First-principles data

DD-PBE0 on HSE06 geometries gives Li on Zn's site next to N on O's site in InGaZnO4 (P2/m) (Ga and Zn ordered in rows, charge +3, spin 1/2, on the O site with 2 Ga and 2 Zn at a mean 1.99 Å, about C1 symmetry, nucleus: In with 6 O at 2.08 to 2.24 Å, 3.05 Å from the atom with the most spin) (remark: the isotropic part lacks core polarization) a ¹¹⁵In isotropic hyperfine constant of 37.7 MHz and an axial component of the ¹¹⁵In hyperfine tensor, (A∥ − a_iso)/2 of 3.90 MHz.

DD-PBE0 on HSE06 geometries predicts that an O–Si defect pair (O_i–Si_In) in bixbyite indium oxide (charge +2, spin 1/2, on the In site with 6 O at a mean 2.19 Å, about C1 symmetry, nucleus: In with 6 O at 2.07 to 2.49 Å, 3.09 Å from the atom with the most spin) (remark: the isotropic part lacks core polarization) has a ¹¹⁵In isotropic hyperfine constant of -26.2 MHz and an axial component of the ¹¹⁵In hyperfine tensor, (A∥ − a_iso)/2 of 2.76 MHz.